Calculations on Bi1 La3 [Pm-3m] with DFT (r2SCAN) yield a magnetic moment of 0.00 μB/atom.

With DFT-PBEsol, we obtain for Mg1 P8 Sc1 [C2] a magnetic moment of 0.00 μB/atom.

With DFT (r2SCAN), we obtain for B1 Cl2 In1 O3 Zn2 [R32] a magnetic moment of 0.00 μB/atom.

With DFT (r2SCAN), we obtain for Ca5Ge3 [I4/mcm] a magnetic moment of 0.00 μB/atom.

With r2SCAN+rVV10, we obtain for cubic Cs2ZrI6 a magnetic moment of 0.00 μB/atom.

With DFT (r2SCAN), we obtain for F2 K1 N3 P2 [P-6] a magnetic moment of 0.00 μB/atom.

Calculations on NiAs-type NbS [P63/mmc] with DFT (r2SCAN) yield a magnetic moment of 0.00 μB/atom.

Calculations on Li3 Pd2 Rh1 [P-6m2] with DFT (r2SCAN) (remark: the magnetic order is undecided) yield a magnetic moment of 0.03 μB/atom.